A Si atom (bonded to C and 3 Cl, and to O of the surface) of intact adsorbed SiMeCl3 on amorphous HfO2 with 6.7 OH per nm² (coverage 0.84 per nm²) was studied in r2SCAN+rVV10 (remark: one small patch, and a learned potential made the glass; at best metastable, as a reacted form is lower; a bond of the surface opens), where its bond length d(Si-C) equals 1.85 Å, its shortest Si–Cl bond equals 2.11 Å, its d_max(Si–Cl) equals 2.34 Å, its Si–O bond length to the surface equals 1.64 Å and its z coordinate relative to the highest non-hydrogen atom of the slab without adsorbate equals 0.1 Å.

Within r2SCAN+rVV10, a Si atom (in C3H9Si; bonded to 3 C, and to O of the surface) of reacted SiMe3Cl (split into C3H9Si (on O) and Cl (on Al)) on bare, unpassivated amorphous Al2O3 (surface coverage 0.90 nm⁻²) (remark: one small patch, and a learned potential made the glass; other products may be lower) is found to have a bond length d(Si-C) of 1.86 Å, a Si–O bond length to the surface of 1.72 Å and a z coordinate relative to the highest non-hydrogen atom of the slab without adsorbate of 1.6 Å.